According to PET-OMat-S+D3(BJ) (machine-learned potential), a neutral In-on-Al antisite (next to 3 P and 1 Sb) in In3Al2P4Sb [Cm] (30-atom cell, from the pure elements) has an energy of formation of 0.22 eV.
According to DFT-PBEsol, a neutral Rh vacancy (14-fold site) in Ti3Rh4Au [R-3m] (32-atom cell, from the pure elements) has an energy of formation of 2.12 eV.
According to DFT-r2SCAN, a neutral Sb interstitial (Sbᵢ) in In₃Al₃As₄Sb₂ [Cm] (relative to the pure elements, supercell of 36 atoms) (remark: doubtful) has an energy of formation of 3.41 eV.
At the DFT (LDA) level, a neutral Al vacancy (V_Al) (next to 2 As and 2 Sb) in In₃Al₃As₂Sb₄ [Cm] (relative to the pure elements, supercell of 36 atoms) (remark: doubtful) shows an energy of formation of 2.05 eV.
According to rVV10, a neutral W vacancy (V_W) in LiYbW₂O₈ [P2/c] (relative to the pure elements, supercell of 48 atoms) (remark: doubtful: it includes the strain energy of another functional's geometry) has an energy of formation of 13.15 eV.
According to DFT-r2SCAN, a neutral Au-on-Zn antisite defect (Au_Zn) in Au₂AgZn [P4/mmm] (relative to the pure elements, supercell of 32 atoms) has an energy of formation of 0.65 eV.
At the WC level, a neutral Ca interstitial in Ca3LaAu4 [Im-3m] (32-atom cell, from the pure elements) (remark: doubtful: it includes the strain energy of another functional's geometry) shows an energy of formation of 2.25 eV.
At the r2SCAN+rVV10 level, a neutral Ga vacancy (V_Ga) (next to 2 As and 2 Sb) in Ga₆PAs₂Sb₃ [Cm] (relative to the pure elements, supercell of 36 atoms) (remark: doubtful: it includes the strain energy of another functional's geometry) shows an energy of formation of 2.60 eV.
According to r2SCAN+SOC, a neutral Zn vacancy (V_Zn) (site 3 of 4) in Be₂Zn₄SeTe₅ [Cm] (relative to the pure elements, supercell of 36 atoms) (remark: doubtful: it includes the strain energy of another functional's geometry) has an energy of formation of 2.09 eV.
At the DFT-HSE06 level, a neutral La-on-Y antisite defect (La_Y) (site 4 of 5) in LaY₁₄Zr [P4/mmm] (relative to the pure elements, supercell of 32 atoms) (remark: doubtful: it includes the strain energy of another functional's geometry) shows an energy of formation of -0.01 eV.
According to AM05, a neutral Sn interstitial (Snᵢ) in Sn₂GeSi₉ [P1] (relative to the pure elements, supercell of 24 atoms) (remark: doubtful: it includes the strain energy of another functional's geometry) has an energy of formation of 2.83 eV.
According to PET-OMat-S+D3(BJ) (machine-learned potential), a neutral Al vacancy (next to 4 As) in Ga3Al2PAs4 [P1] (30-atom cell, from the pure elements) has an energy of formation of 3.57 eV.
At the DFT-r2SCAN level, a neutral Zn vacancy (V_Zn) (site 1 of 5) in RhZn₁₅ [P312] (Rh-rich case, periodic cell with 48 atoms) shows an energy of formation of 0.18 eV.
According to vdW-DF3-opt2, a neutral Ge vacancy (V_Ge) in LaGaGe [P3m1] (relative to the pure elements, supercell of 24 atoms) has an energy of formation of 1.64 eV.
At the DFT-PBEsol level, a neutral Gd vacancy (site 2 of 4) in Sr3Gd4O9 [R3] (32-atom cell, from the pure elements) shows an energy of formation of 10.67 eV.
According to DFT-r2SCAN, a neutral Sn vacancy (V_Sn) (next to 2 S and 4 Se) in Sn₂SSe₃ [Pmn2₁] (relative to the pure elements, supercell of 24 atoms) (remark: doubtful: it includes the strain energy of another functional's geometry) has an energy of formation of 2.86 eV.
According to rev-vdW-DF2, a neutral O vacancy (V_O) (next to 3 Al) in CdAl₂SnO₆ [P3̄m1] (relative to the pure elements, supercell of 30 atoms) has an energy of formation of 6.45 eV.
At the DFT-r2SCAN level, a neutral N vacancy (V_N) (next to 1 Cr and 5 Ti) in Ti₂CrCN₂ [I4mm] (relative to the pure elements, supercell of 30 atoms) (remark: not the ground state) shows an energy of formation of 2.87 eV.
According to DFT-r2SCAN, a neutral W vacancy (next to 10 Si) in W3Mo2GeSi9 [Fmm2] (45-atom cell, from the pure elements) has an energy of formation of 3.51 eV.
According to DFT-r2SCAN, a neutral Mo-on-Si antisite defect (Mo_Si) (10-fold site) in Mo₃Si₄ [I4/mmm] (Mo-rich case, periodic cell with 35 atoms) has an energy of formation of 1.96 eV.
At the DFT-HSE06 level, a neutral Au vacancy (V_Au) (next to 1 Au, 4 Ca, 3 In and 3 Pd) in Ca₂PdAu₃In₂ [P3m1] (relative to the pure elements, supercell of 32 atoms) (remark: doubtful: it includes the strain energy of another functional's geometry) shows an energy of formation of 1.18 eV.
At the BEEF-vdW level, a neutral In vacancy (V_In) (next to 2 As and 2 P) in In₄GaP₄As [I4̄m2] (relative to the pure elements, supercell of 30 atoms) (remark: doubtful: it includes the strain energy of another functional's geometry) shows an energy of formation of 2.03 eV.
According to DFT-PBEsol, a neutral Se vacancy (V_Se) in KAg₂SbSe₄ [I4̄2m] (relative to the pure elements, supercell of 32 atoms) has an energy of formation of 0.32 eV.
At the DFT-r2SCAN level, a neutral Zr vacancy in Sc3ZrN4 [Cmmm] (32-atom cell, from the pure elements) shows an energy of formation of 5.38 eV.
According to DFT (LDA), a neutral Ga-on-As antisite defect (Ga_As) (next to 2 Al and 2 Ga) in GaAl₅P₄As₂ [Cm] (relative to the pure elements, supercell of 36 atoms) (remark: doubtful: it includes the strain energy of another functional's geometry) has an energy of formation of 2.63 eV.
At the SevenNet-l3i5 (machine-learned potential) level, a neutral Al vacancy (V_Al) (site 3 of 3) in In₄Al₃P₅Sb₂ [Cm] (relative to the pure elements, supercell of 42 atoms) shows an energy of formation of 2.42 eV.
At the SCAN+rVV10 level, neutral B at an interstitial site (Bᵢ) in WMo₂C₃ [P6̄2m] (relative to the pure elements, supercell of 36 atoms) (remark: doubtful: it includes the strain energy of another functional's geometry) shows an energy of formation of 0.61 eV.
At the DFT (LDA) level, a neutral W vacancy (V_W) (next to 9 Al and 3 Cu) in W₂AgCuAl₈ [P312] (relative to the pure elements, supercell of 36 atoms) (remark: doubtful: it includes the strain energy of another functional's geometry) shows an energy of formation of 1.25 eV.
According to DFT-PBEsol, a neutral Nb vacancy (16-fold site) in Ta2Nb4Si5 [C2/c] (44-atom cell, from the pure elements) has an energy of formation of 3.23 eV.
At the PET-OMAD-S (machine-learned potential) level, a neutral Sb interstitial (Sbᵢ) in In₇AsSb₆ [I4̄m2] (relative to the pure elements, supercell of 28 atoms) shows an energy of formation of 1.76 eV.
According to DFT-HSE06, a neutral Mg vacancy (site 1 of 3) in Mg3Cd2ZnSe6 [P3m1] (48-atom cell, from the pure elements) (remark: doubtful: it includes the strain energy of another functional's geometry) has an energy of formation of 5.57 eV.
At the DFT-PBEsol level, a neutral Sb vacancy (V_Sb) (5-fold site) in La₂Pd₄AgSb₃ [P4̄m2] (relative to the pure elements, supercell of 30 atoms) shows an energy of formation of 2.15 eV.